DFT results

Ge4Sn4S2Te5Se (space group P2/m); GGA-PBEsol; average volume per atom 25.8 A^3/atom
cubic perovskite RbMnCl3; MS1; magnetic moment per atom 0.00 μB per atom
orthorhombic ordered Sn0.5Si2.5C (space group Pmm2); r2SCAN+rVV10; density of states within about 0.2 eV of the Fermi energy 0.242 states/eV per atom
Cs4NaLiB2P4 (space group Cm); WC; average volume per atom 29.6 A^3/atom
Sc5SnTe4 (space group I4/m); GGA-PBEsol; density of states within about 0.2 eV of the Fermi energy 0.578 states/eV per atom
cubic Y4Ir7Pb6 (space group Im-3m), in the unit cell of Y4Ir7Ge6; GGA-PBEsol; Poisson's ratio (Hill) 0.318; polycrystalline longitudinal sound velocity 5.375 km/s; polycrystalline shear wave velocity 2.778 km/s; ΘD (elastic) 361.2 K
Rb2InBiCl6 (space group Fm-3m); DFT-LDA; average volume per atom 32.8 A^3/atom
Sc3Ir2Cd3 (space group P-62m); r²SCAN; C33 159.0 GPa; C44 43.15 GPa; Poisson's ratio (Hill) 0.327; polycrystalline longitudinal sound velocity 4.197 km/s; polycrystalline shear wave velocity 2.130 km/s; ΘD (elastic) 264.5 K